Calculated properties

[HSE06 on r²SCAN geometries] a-InGaZnO4 obtained at a quenching rate of 3 K ps⁻¹, Zn atom (bonded to 4 O and 1 H; to 4 O without the defect; 1.84 Å from the defect) at interstitial H (charge -1; as H on metal; nearest metals Ga at 1.6 Å, Zn at 1.8 Å, Zn at 2.5 Å, Ga at 2.6 Å and Zn at 2.7 Å) (remark: such values missed their lab check; a learned potential made the glass; usually not the lowest form at this charge): electric quadrupole interaction constant C_Q(⁶⁷Zn) = 15.7 MHz